Simulation summary

crystal & symmetry & system & functional & remark & result \\
\hline
niobium telluride (NbTe) & P6$_{3}$/mmc & +1% biaxial strain in the (11-20) plane & GGA-PBEsol & - & density of states within about 0.2 eV of the Fermi level 0.514 states/eV per atom; mean Fermi velocity 3.774 10⁵ m/s; energy relative to the unstrained cell 2.508 meV/atom; mean in-plane stress, positive in tension 1.766 GPa \\
ScVCr2O6 & R3 & - & r²SCAN & not the ground state; doubtful & electron effective mass 8.71 electron masses \\
Ti6Cr5Al & Immm & - & MS-PBEl & doubtful: it includes the strain energy of another functional's geometry & formation energy 0.0 eV per atom \\
Mn2IrO4 & Cmmm & - & HSE & - & density of states within about 0.4 eV of the Fermi level 0.194 states/eV per atom; spin polarisation near the Fermi level 95.97 %; largest spin moment on one atom 4.167 μB \\